Calculated properties

Compound  Case  Theory  Remark  Energy barrier for the surface reaction from the adsorbed initial state [eV]
the reaction Al(acac)I* → AlI* + acac* on Al-terminated θ-CuAl2(001)  acac: acetylacetonate  r2SCAN+rVV10//rev-vdW-DF2  the same calculation in rev-vdW-DF2 missed its lab check; the surface itself rearranges  1.24
dissociation of adsorbed AlH(CH₃)₂Br into adsorbed AlH(CH₃)Br and CH₃ on the Al-terminated Al₃Ta(110) surface  -  rev-vdW-DF2  this method missed its lab check; the barrier may be too low, as DFT didn't follow the whole path  0.50
decomposition of SiHCl* into SiCl* and H* over the Mo/Si-terminated (110) facet of MoSi₂ in its tetragonal phase  -  RPBE//rev-vdW-DF2  the path may rise further; the barrier may be far too high, as the path may not begin at the reactant's lowest pose; only an estimate, as no saddle converged  0.52
reaction Ir(EtCp)(cod)* → Ir(cod)* + (EtCp)* on Ir(111) precovered with 3.7 NH per nm²  1.61 nm² cell, cod: 1,5-cyclooctadiene  optB88-vdW//rev-vdW-DF2  the same calculation in rev-vdW-DF2 missed its lab check on clean surfaces' barriers; the search may have missed a lower arrangement of the layer; the saddle is mainly another motion than the bond's breaking  1.39